DFT results

## Mn2PI (space group P-3m1)
DFT (r2SCAN) results
largest atomic magnetic moment: 4.31 μ_B
spontaneous magnetization: 0.00 T
energy gain of the FM state over the most stable alternative spin configuration: -331 meV per magnetic atom

## Np3Si4 (space group Cmmm)
DFT (r2SCAN) results
largest atomic magnetic moment: 3.71 μ_B
absolute value of the spin polarization at EF: 12 %

## GdAuSi (space group P-6m2)
DFT (r2SCAN) results
largest atomic magnetic moment: 7.14 μ_B
spontaneous magnetization: 1.34 T
absolute value of the spin polarization at EF: 15 %
energy gain of the FM state over the most stable alternative spin configuration: 12 meV per magnetic atom

## tetragonal spinel Mn2TiO4
r2SCAN+U results
largest atomic magnetic moment: 4.19 μ_B
spontaneous magnetization: 0.00 T
energy gain of the FM state over the most stable alternative spin configuration: -42 meV per magnetic atom
expt.: ordered moment 4.8 μB (α, for Mn, Mn II and Mn III sites, neutron diffraction); Mn2TiO4 (inverse spinel, Fd-3m): saturation moment per atom 0.071 μB (0 K)

## ordered Na0.5Li0.5O3 (space group I-42d)
DFT (r2SCAN) results
remark: the magnetic order is undecided
largest atomic magnetic moment: 0.30 μ_B
spontaneous magnetization: 0.00 T
energy gain of the FM state over the most stable alternative spin configuration: 0.0 meV per magnetic atom

## Ba2FeOsO6 (space group C2/m)
r2SCAN+U results
largest atomic magnetic moment: 3.81 μ_B
spontaneous magnetization: 0.00 T

## Co7Ni3Ga4 (space group R3)
DFT (r2SCAN) results
largest atomic magnetic moment: 1.41 μ_B
spontaneous magnetization: 0.73 T
absolute value of the spin polarization at EF: 48 %
energy gain of the FM state over the most stable alternative spin configuration: 11 meV per magnetic atom

## Cs2LiRuO4 (space group Cmc21)
DFT (r2SCAN) results
largest atomic magnetic moment: 1.29 μ_B
spontaneous magnetization: 0.22 T

## MnFeTe2 (space group P-4m2)
DFT (r2SCAN) results
largest atomic magnetic moment: 3.93 μ_B
spontaneous magnetization: 0.00 T
energy gain of the FM state over the most stable alternative spin configuration: -306 meV per magnetic atom

## Eu2Os3B5 (space group C2)
DFT-PBE results
largest atomic magnetic moment: 6.54 μ_B
spontaneous magnetization: 0.00 T
absolute value of the spin polarization at EF: 0.0 %
energy gain of the FM state over the most stable alternative spin configuration: -1 meV per magnetic atom

## K2Lu2MnO5 (space group R3m)
DFT (r2SCAN) results
largest atomic magnetic moment: 3.90 μ_B
energy gain of the FM state over the most stable alternative spin configuration: -184 meV per magnetic atom

## CsCo(SeO4)2 (space group P-3)
r2SCAN+U results
remark: the magnetic order is undecided
largest atomic magnetic moment: 3.07 μ_B
spontaneous magnetization: 0.24 T
energy gain of the FM state over the most stable alternative spin configuration: 0.0 meV per magnetic atom